Simulation summary

A pair made of a boron substitutional on silicon and a boron substitutional on silicon in 4H-SiC (space group P63mc) (4H polytype, charge -1, spin 1/2, on the hexagonal site of Si and the hexagonal site of Si, about C1 symmetry, nucleus: C with 1 B at 1.67 Å and 2 Si at 1.87 Å, with the most spin) was studied in HSE06, where its ¹³C hyperfine A-tensor eigenvalue closest to zero equals 15.8 MHz, its middle principal component of the carbon-13 HFC tensor (ordered by magnitude) equals 16.4 MHz, its largest-magnitude principal value of the ¹³C hyperfine tensor equals 176 MHz and its core spin-polarisation contribution to the ¹³C Fermi contact term equals -61.5 MHz.